First-principles data

* ferroelectric orthorhombic HfO₂, fluorine substitutional on oxygen paired with hydrogen at an interstitial site, charge -1, spin 1/2, on the O site with 3 Hf at a mean 2.10 Å, about C1 symmetry, nucleus: F with 1 H at 2.09 Å and 4 Hf at 2.09 to 2.67 Å, part of the defect, 2.54 Å from the atom with the most spin: HSE06 hybrid DFT (remark: this charge is never the stable one; the electron may be partly the host's own) Voronoi atomic spin population ρ 0.038 electrons, spin-up minus spin-down s occupation in the atom's PAW sphere 0.001 electrons, N_p↑ − N_p↓ in the atom's PAW sphere 0.007 electrons